DFT results

crystal & space group & system & theory & remark & result \\
\hline
Al2CuTi2 & R3m & [0001] axis strained uniaxially by +2% & DFT (PBEsol) & - & calculated band gap 0.00 eV \\
Sn3Sb6Te11Se & Cm & - & LAK & - & calculated smallest direct gap 0.428 eV \\
ZnWO4 & P2/c & at 20 GPa & DFT (PBEsol) & doubtful & hole mass (harmonic mean over directions) 2.053 m_e \\
Cu4LaBa3 & P4/mmm & - & DFT (r2SCAN) & - & volume 28.8 Å³/atom \\
GaScN2 & P3m1 & pressurized to 1.5 GPa & DFT-LDA & - & volume 12.4 Å³/atom \\
Cs2NbVS4 & P-6m2 & - & DFT-LDA & without LO-TO splitting & top optical phonon 424 cm-1 \\
Zn2NiO4 & Imma & - & hybrid DFT (HSE06) & doubtful & calculated smallest direct gap 0.936 eV \\
BiNbTi & P4/nmm & - & hybrid DFT (HSE06) & - & energy of formation -0.09 eV/atom \\
Rb2ScRuO6 & Fm-3m & on the lattice of K2ScRuO6 & DFT (PBEsol) & - & mean distance to the nearest neighbour 2.082 Å; mean distance from the Rb site to its 12 nearest neighbours 2.803 Å \\
Ni3CoPt4Mn & Imm2 & +2% equibiaxial strain in (001) & DFT (r2SCAN) & - & calculated band gap 0.00 eV \\
Au3Cr5 & P4/mmm & - & DFT (r2SCAN) & doubtful: it relaxed to a cell whose proportions differ from the given one's by over 8% & elastic constant C44 72.62 GPa; largest spin moment on one atom 3.802 μB \\
HgCd3S2Te2 & R3m & - & Stillinger-Weber (force field) & - & lowest optical phonon at the zone centre (negative if imaginary) 36.47 cm⁻¹ \\
Hg3ZnS2Se2 & P3m1 & +1% uniaxial strain along [1-100] & DFT (r2SCAN) & - & volume 26.2 Å³/atom \\
Ge6SSe2Te3 & C2/m & - & LAK & doubtful: this method may have relaxed the cell to another structure than the given one & volume 28.4 Å³/atom \\
Al5Ag2Ta & I4/mmm & - & TPSS & doubtful: it includes the strain energy of another functional's geometry & energy of formation -0.13 eV/atom \\
SnHfS2Se2 & P2/m & - & vdW-DF2 & - & volume 27.3 Å³/atom \\